First-principles data

Compound; System; Functional; Remark; Result
clean rutile TiO₂(110); ordered monolayer of the phosphonic acid C2H7O3P (R-PO(OH)2 → RPO3H* + H*, R = ethyl, H* on a surface anion), 3.49 molecules/nm², 2 per cell; optB88-vdW on rev-vdW-DF2 geometries; "not checked against measurements; sensitive to the slab's thickness; protons moved, so the layer isn't quite the equation's product"; ΔE_rxn per molecule (vs uncoated surface + gas, negative if favourable) -2.66 eV
ZrO₂(-111) (monoclinic), hydroxylated, 4.5 bridging OH·nm⁻²; ordered monolayer of the silanetriol C6H8O3Si (O-H* + R-Si(OH)3 → O-Si(OH)2R* + H2O, R = phenyl), 4.51 molecules/nm², 2 per cell; optB88-vdW on rev-vdW-DF2 geometries; "not checked against measurements; the silanes aren't cross-linked; includes a rearrangement of the surface"; ΔE_rxn per molecule (vs uncoated surface + gas, negative if favourable) -1.57 eV
bare WC(0001), ending in W; ordered monolayer of the thiol C12H26S (R-SH → RS* + ½ H2, R = dodecyl), 5.47 molecules/nm², 2 per cell; optB88-vdW on rev-vdW-DF2 geometries; not checked against measurements; ΔE_rxn per molecule (vs uncoated surface + gas, negative if favourable) -3.47 eV
bare Ru(0001); ordered monolayer of the carboxylic acid C7H5F9O2 (R-COOH → RCOO* + ½ H2, R = 1H,1H,2H,2H-perfluorohexyl), 3.17 molecules per nm², 2 per cell; rev-vdW-DF2; not checked against measurements; "ΔE_rxn per molecule (vs uncoated surface + gas, negative if favourable) -1.70 eV; SAM formation energy per area vs the unfunctionalized surface and gas-phase precursor (favorable when negative) -5.4 eV/nm²; work function of the bare surface 5.33 eV"
bare rutile SnO2(110); ordered monolayer of the sulfonic acid C8H18O3S (R-SO3H → RSO3* + H*, R = octyl, H* on a surface anion), 4.66 molecules per nm², 2 per cell; BEEF-vdW on rev-vdW-DF2 geometries; "not checked against measurements; sensitive to the slab's thickness; not every molecule is bonded to the surface"; ΔE_rxn per molecule (vs uncoated surface + gas, negative if favourable) -2.12 eV
bare (1-102) surface of α-Al₂O₃; ordered monolayer of the carboxylic acid C9H18O2 (R-COOH → RCOO* + H*, R = octyl, H* on a surface anion), 2.74 molecules/nm², 2 per cell; BEEF-vdW on rev-vdW-DF2 geometries; not checked against measurements; ΔE_rxn per molecule (vs uncoated surface + gas, negative if favourable) -3.04 eV
clean Pt(111); ordered monolayer of the phosphonic acid C4H11O3P (R-PO(OH)2 → RPO3H* + ½ H2, R = butyl), 5 molecules/nm², 1 per cell; BEEF-vdW on rev-vdW-DF2 geometries; "not checked against measurements; includes a rearrangement of the surface"; ΔE_rxn per molecule (vs uncoated surface + gas, negative if favourable) -0.41 eV
clean (110) facet of RuAl; ordered monolayer of the amine C4H11N (R-NH2 → RNH2*, R = butyl), 3.19 molecules/nm², 2 per cell; optB88-vdW on rev-vdW-DF2 geometries; "not checked against measurements; r2SCAN+rVV10's magnetism here may be an artefact"; ΔE_rxn per molecule (vs uncoated surface + gas, negative if favourable) -1.46 eV
bare TiN(100); ordered monolayer of the carboxylic acid C19H38O2 (R-COOH → RCOO* + ½ H2, R = octadecyl), 4.48 molecules per nm², 2 per cell; r2SCAN+rVV10 on rev-vdW-DF2 geometries; not checked against measurements; "ΔE_rxn per molecule (vs uncoated surface + gas, negative if favourable) -4.02 eV; work function of the bare surface 2.78 eV"
clean (10-10) facet of AlN; ordered monolayer of the phosphonic acid C18H39O3P (R-PO(OH)2 → RPO3H* + H*, R = octadecyl, H* on a surface anion), 4.32 molecules/nm², 2 per cell; rev-vdW-DF2; "not checked against measurements; protons moved, so the layer isn't quite the equation's product; the molecules pull a cation off the surface, and may etch it"; "ΔE_rxn per molecule (vs uncoated surface + gas, negative if favourable) -7.07 eV; SAM formation energy per area vs the unfunctionalized surface and gas-phase precursor (favorable when negative) -30.5 eV/nm²"
bare Ir(111); ordered monolayer of the carboxylic acid C8H8O2 (R-COOH → RCOO* + ½ H2, R = benzyl), 5.24 molecules per nm², 2 per cell; rev-vdW-DF2; "not checked against measurements; a thicker slab probably binds a little more strongly"; "ΔE_rxn per molecule (vs uncoated surface + gas, negative if favourable) -0.96 eV; SAM formation energy per area vs the unfunctionalized surface and gas-phase precursor (favorable when negative) -5.0 eV/nm²"
clean Al(111); ordered monolayer of the alcohol C8H18O (R-OH → RO* + ½ H2, R = octyl), 3.63 molecules/nm², 1 per cell; rev-vdW-DF2; "not checked against measurements; a thicker slab binds a little more weakly"; "ΔE_rxn per molecule (vs uncoated surface + gas, negative if favourable) -1.77 eV; SAM formation energy per area vs the unfunctionalized surface and gas-phase precursor (favorable when negative) -6.4 eV/nm²"